First-principles data

r²SCAN run on orthorhombic Rh5V3 in Pbam, orthorhombic finished: formation energy per atom = -0.41 eV atom⁻¹
r²SCAN+rVV10 run on CoSi2Bi in P-3m1 finished: mean atomic volume = 18.2 Å3/atom